First-principles data

Calculations on RbAcS₂ [P6₃/mmc] with PBEsol yield an elastic stiffness c13 of 20.34 GPa, an elastic stiffness c33 of 54.09 GPa, an elastic stiffness c44 of 16.78 GPa, a Poisson's ratio (Hill) of 0.270, a polycrystalline longitudinal sound velocity of 3.579 km s⁻¹ and a polycrystalline transverse sound velocity of 2.009 km s⁻¹.

With r2SCAN, we obtain for CaRhSn [P4/nmm] an electronic density of states near the Fermi level (within about 0.4 eV) of 0.625 states/eV per atom and a Γ-point frequency of the computational cell's topmost phonon branch of 207.3 1/cm.

Calculations on Lu4Ir2AgAuC2 [I4/mmm] with MACE-MPA-0 (machine-learned potential) (remark: without LO-TO splitting) yield a highest phonon wavenumber at q = 0 (without LO–TO splitting) of 905 1/cm.

With PBEsol, we obtain for Sr2CrNbO6 [C2/m] (remark: not the ground state; without LO-TO splitting) a highest phonon wavenumber at q = 0 (without LO–TO splitting) of 803 1/cm.

Calculations on LaAgIn₂ [R3m] with r2SCAN+SOC yield a formation energy of -0.41 eV per atom.

With PBEsol, we obtain for Ca₂CoNiN₂ [Pmmm] a theoretical band gap of 0.00 eV.

With LDA, we obtain for Ag₂Ga₂GeO₆ [C2/m] (at 9 gigapascals) a cell volume per atom of 11.3 Å³/atom.

Calculations on BaAu2InSn [I-4m2] with LDA yield a theoretical band gap of 0.00 eV.